According to DFT-r2SCAN, Ru2SiV (space group P4/mmm, No. 123) (remark: doubtful: the cell isn't fully relaxed) has a density of states within about 0.4 eV of the Fermi level of 0.627 states/eV per atom, a spin polarisation near the Fermi level of 83.05 % and a largest spin moment on one atom of 1.079 μB. At the r2SCAN+SOC level, the Ga2In2La3 (001) surface (space group C2/m, No. 12) (7.8 Å film) (remark: doubtful: it includes the strain energy of another functional's geometry) shows a surface energy of 0.9 J/m². According to rev-vdW-DF2, the (010) surface of ZrPdSn (space group Pnma) (9.0 Å film) has a work function of 4.6 eV. At the DFT-PBEsol level, Cd5SeTe4 (space group Imm2, No. 44) shows a transverse speed of sound in a polycrystal of 1.571 km/s and an elastic Debye temperature of 164.1 K. According to BLYP, HfNi2Si2 (space group I4/mmm, No. 139) has a density of states within about 0.4 eV of the Fermi level of 0.558 states/eV per atom. At the r2SCAN+rVV10 level, a neutral Br vacancy (site 1 of 2) in KNaSr2Br6 (space group R3) (30-atom cell) shows a net spin moment of the cell of 1 μB and a largest spin moment on one atom of 0.057 μB. At the DFT-HSE06 level, Nb9Pd25Au2 (space group Cm) (close pair) shows a density of states within about 0.4 eV of the Fermi level of 0.384 states/eV per atom. At the DFT-PBEsol level, a (001) film of CaO3Ru (about 8 Å thick, with Se for the outermost O) shows a work function of 4.6 eV. According to DFT-r2SCAN, HfMn4Al (space group F-43m) has a lattice constant a of 6.784 Å. According to optB86b-vdW, AsIn4N2P (space group P3m1, No. 156) has a density of states within about 0.4 eV of the Fermi level of 0.105 states/eV per atom. According to WC, Y_Ba in AuBaSb (space group P63/mmc, No. 194) (1 in 8) (remark: doubtful) has a net spin moment of the cell of 0.311 μB and a largest spin moment on one atom of 0.088 μB. According to r2SCAN+D3(BJ), neutral Vac_S (next to 1 H) in HS2Sb (space group P-1, No. 2) (32-atom cell) has a calculated widest gap near the Fermi level of 1.622 eV and a calculated gap between filled and empty levels of 1.622 eV. According to DFT-HSE06, the AsIrZr (10-10) surface (space group P-62m, No. 189) (11.4 Å film) has a calculated band gap of 0.0 eV. According to DFT-HSE06, the (10-10) surface of Au3Cu (space group R-3m) (8.2 Å film) has a density of states within about 0.2 eV of the Fermi level of 0.256 states/eV per atom. At the DFT-PBEsol level, the ullmannite-type IrSbSe (001) surface (space group P213, No. 198) (12.4 Å film) shows an electron affinity of 4.6 eV. According to DFT-r2SCAN, Ga substituting for Sn in ZrSnSe4 (space group I-4) (1 in 5) has a lattice constant a of 5.954 Å, a lattice constant c of 10.86 Å, a mean distance from the doped site to its 4 nearest neighbours of 2.419 Å and a change in volume per atom of -2.651 %. According to WC, the Ga10La2Pd (101) surface (space group I4/mmm, No. 139) (12.9 Å film) has a work function of 4.0 eV. At the DFT-HSE06 level, TiAg2Cu3Al4 (space group Cm) shows a density of states within about 0.4 eV of the Fermi level of 0.364 states/eV per atom. According to DFT-PBEsol, the (110) surface of CdHgS2 (space group I-42d) (8.3 Å film) has an ionization energy of 5.8 eV. According to DFT-PBEsol, neutral Vac_O (site 2 of 8) in O8Se2SrU (space group P-1, No. 2) (24-atom cell) has a net spin moment of the cell of 2 μB. According to HSE12s, PtNi5Al6 (space group P4/mmm) has a density of states within about 0.4 eV of the Fermi level of 0.281 states/eV per atom. At the DFT-r2SCAN level, neutral Vac_Ge (site 2 of 9) in CGe9Si2 (space group P3m1, No. 156) (48-atom cell, from the pure elements) shows a formation energy of 3.1 eV. At the DFT (LDA) level, the (100) surface of Ni2Ge3O8 (space group C2/m) (4.7 Å film) shows a magnetic moment of 0.3 μB per atom. At the DFT (LDA) level, NbSSeSnTe2 (space group Pm, No. 6) (remark: doubtful: it includes the strain energy of another functional's geometry) shows an energy of mixing from NbSnS3Se and NbSnTe3Se in the Pm structure of 5.464 meV/atom.